| formula | symmetry | system | method | remark | result |
|---|---|---|---|---|---|
| baddeleyite-type hafnium dioxide | - | Ba–Ba complex (Ba$_\text{Hf}$–Ba$_\text{Hf}$), charge 0, on the O site with 3 Hf at 2.04 to 2.14 Å, atom: Hf with 8 O at 2.03 to 2.64 Å, 2.6 Å from the defect | r2SCAN ΔSCF | such values missed their lab check, which had only other elements; the frozen core may make Hf's shifts 10 to 20% too large | Hf 4f core-electron binding energy shift (ΔCEBE) relative to the pristine lattice -0.08 eV; Hf 4f initial-state CLS vs. defect-free bulk -0.07 eV; final-state term of the Hf 4f CLS (referenced to the defect-free bulk) -0.01 eV |
| bilayer of a-HfO$_{2}$ on top of a-InGaZn$_{4}$O$_{7}$ | - | Hf atom (bonded to 6 O at 1.91 to 2.41 Å; 4.2 Å from the defect's centre; 4.1 Å into the amorphous HfO2 from the interface) at an O vacancy with added H (charge +3; 5.1 Å into the amorphous HfO2 from the interface) in a stack | r2SCAN ΔSCF on HSE06 geometries | atoms' shifts narrowly missed their lab check; one small model of the interface; includes a wider rearrangement of the stack; atoms move off their sites; the passivant doesn't stay bonded at the defect; the defect has rebonded away from its first site; the frozen core made Hf's shifts 21% too large in test molecules | change in the same atom's Hf 4f binding energy on introducing the defect 0.36 eV |
| bilayer of a-HfO$_{2}$ on top of a-In$_{3}$GaZn$_{2}$O$_{8}$ | - | Hf atom (bonded to 6 O at 2.00 to 2.33 Å; 2.2 Å from the defect's centre; at the interface) at an O vacancy (charge +2; 0.1 Å into the amorphous HfO2 from the interface) in a stack | HSE06 ΔSCF | atoms' shifts narrowly missed their lab check; one small model of the interface; includes a wider rearrangement of the stack; atoms move off their sites; the frozen core made Hf's shifts 21% too large in test molecules | change in the same atom's Hf 4f binding energy on introducing the defect 0.46 eV |
| Si(001)/SiO$_{2}$/Hf$_{0.5}$Zr$_{0.5}$O$_{2}$ stack | - | Hf atom (bonded to 5 O at 1.89 to 2.17 Å; 2.9 Å from the defect's centre; 2.8 Å into the amorphous Hf0.5Zr0.5O2 from the SiO2/Hf0.5Zr0.5O2 interface nearest the channel's lower face) at interstitial H (charge +1; 4.9 Å into the amorphous Hf0.5Zr0.5O2 from the SiO2/Hf0.5Zr0.5O2 interface nearest the channel's upper face) in a stack | r2SCAN ΔSCF on HSE06 geometries | atoms' shifts narrowly missed their lab check; one small model of the interface; a final state kept from drawing electrons into an empty level; the frozen core made Hf's shifts 21% too large in test molecules | ΔE$_{B}$(Hf 4f) referenced to the average line position inside the a-Hf$_{0.5}$Zr$_{0.5}$O$_{2}$ layer without the defect 0.14 eV |
| bilayer of a-HfO$_{2}$ on top of a-SiO$_{2}$ | - | Hf atom (bonded to 8 O at 2.03 to 2.80 Å; bonded to the added O; 2.1 Å into the amorphous HfO2 from the interface) at interstitial O (charge -2; 2.8 Å into the amorphous HfO2 from the interface) in a stack | HSE06 ΔSCF | atoms' shifts narrowly missed their lab check; one small model of the interface; includes a wider rearrangement of the stack; atoms move off their sites; the frozen core made Hf's shifts 21% too large in test molecules | ΔE$_{B}$(Hf 4f) referenced to the average line position inside the a-HfO$_{2}$ layer without the defect -0.57 eV |
| alpha-aluminium oxide | R$\bar{3}$c, #167 | Hf–Mg complex (Hf$_\text{Al}$–Mg$_\text{Al}$), charge 0, atom: Hf with 6 O at 1.95 to 2.15 Å, part of the defect | r2SCAN ΔSCF | such values missed their lab check, which had only other elements; the frozen core may make Hf's shifts 10 to 20% too large | Hf 4f core-level binding energy shift relative to substitutional Hf on the Al site in charge state +1 -0.52 eV; initial-state Hf 4f binding-energy shift with respect to the Hf_Al defect with charge +1 -0.52 eV; core-hole screening contribution to the Hf 4f binding-energy shift with respect to substitutional Hf_Al with charge +1 0.00 eV |